DFT results

1. (010) surface of α-MoO3 with 3.1 HBr per nm² adsorbed on the clean surface, cell area 1.29 nm²: r2SCAN+rVV10 (remark: a rebuilt layer, which a real surface needn't reach; the slab may be too thin) Q_Bader (mean) of added H bound to 1 O 0.65 e, mean H-O bond length for added H bonded to 1 O 0.984 Å